Computed values

PBEsol ΔSCF on r2SCAN+rVV10 geometries run on SiO2 (amorphous, 4.1 surface OH per nm²), C atom (in C4H12NSi; bonded to 2 H, N and C; one of 2 alike) of the adsorbed product of the step O-H* + SiH2(NEt2)2 → O-SiH2(NEt2)* + HNEt2, coverage 0.69 per nm² (remark: its lab check passed, but had no case like this; one small patch, and a learned potential made the glass; the surface is metastable, as it has a lower form; the product may have lower forms) finished: core-level C 1s binding energy (from the vacuum level of the adsorbate-free surface, calibrated to one measured line) = 291.11 eV